{"compound": "Fe2Ni9Ga", "space_group": "P4/mmm", "method": "DFT-r2SCAN", "resistivity × MFP, worst axis [×10⁻¹⁶ Ω m²]": 13.8, "charge-current spin polarization Pj [%]": 65}